EAM (force field) predicts that monoclinic Al2 Pd1 Pt8 (space group C2/m) has a bulk elastic modulus of 250 GPa. OFR2 predicts that a (110) film of Ag1 Au1 Sc1 (around 7 angstroms thick, outermost silver swapped out for cadmium) has a work function Φ of 4.19 eV. HSE06 gives monoclinic Ge1 O6 Ti2 (space group C2/c) (remark: doubtful: it includes the strain energy of another functional's geometry) a formation energy per atom of -2.66 eV/atom. r²SCAN+rVV10 gives cubic Fe3 Ge1(110) surface (space group Fm$\bar{3}$m) (8.0-Å-thick slab) a DOS near E$_{F}$ (about ±0.2 eV) of 0.724 states/eV per atom, a spin polarization P close to the Fermi level of -44.02 % and a maximum local spin moment of 2.862 μB. rVV10 predicts that a neutral Se-site vacancy (site 1 of 5) in monoclinic Nb1 Se5 Te3 W3 (space group Cm) (24-atom supercell) (remark: doubtful: it relaxed to a cell whose proportions differ from the given one's by over 8%) has a DOS near E$_{F}$ (about ±0.4 eV) of 0.352 states/eV per atom. TM gives rhombohedral C7 Ta5 Ti2 (space group R$\bar{3}$m) a DOS near E$_{F}$ (about ±0.4 eV) of 0.297 states/eV per atom. OFR2 gives a neutral P-site vacancy (next to 3 Cu) in hexagonal Au1 Ca2 Cu1 P2 (space group P$\bar{6}$m2) (relative to the pure elements, supercell of 24 atoms) (remark: doubtful: it includes the strain energy of another functional's geometry) a defect formation energy of 3.81 eV. PBEsol gives tetragonal Ca1 La2 Zn1 (space group P4mm) (remark: without LO-TO splitting) a highest-frequency Γ mode without LO–TO splitting of 154 1/cm. r2SCAN predicts that a (100) film of Cd1 K2 Si1 Te4 (~13 Å thick, indexed on the ordered crystal's axes, outermost Te replaced by S) has a valence band maximum below the vacuum level of 5.36 eV. r2SCAN gives a substitutional S impurity at the Cl site in tetragonal Cl2 F1 H1 Sr2 (space group P$\bar{4}$m2) (1-in-16 replacement) a calculated widest DOS gap near the Fermi level E$_{F}$ of 3.746 eV and a calculated ε(lowest unoccupied) − ε(highest occupied) of 0.732 eV. PET-OMat-S (machine-learned potential) predicts that a neutral Al-on-Cr antisite in CrAl (space group Imma) (36-atom cell, Al-rich) has a defect formation energy of 0.17 eV. HSE06 gives FeCoPt4Ni4 (space group P4mm) a calculated energy band gap of 0.00 eV. PBEsol predicts that a (110) film of Fe2 Rh1 Zr3 (parent-cubic {110} orientation, thickness of about 9 Å, with replacement of the outermost iron by nickel) has an average distance from each atom to its closest neighbor of 2.615 Å, a thickness t measured between outermost atomic centres of 6.925 Å and a nearest-neighbour separation between a substitutional atom and the host film of 2.534 Å. PBEsol+D3(BJ) gives orthorhombic Ag1 Al1 Cu2 (space group Pmmn) (remark: doubtful: it includes the strain energy of another functional's geometry) a formation energy per atom of -0.10 eV/atom. HSE06 gives cubic Gd1 In1 Pd2(110) surface (space group Fm$\bar{3}$m) (9.5-Å-thick slab) a DOS near E$_{F}$ (about ±0.2 eV) of 0.445 states/eV per atom, a spin polarization P close to the Fermi level of -0.45 % and a maximum local spin moment of 7.105 μB. LDA predicts that a sheet of orthorhombic Cd1 Cl2 S1 Sn1 (space group Cmcm) (2-layer) has an electron effective mass m* of 0.44 m0.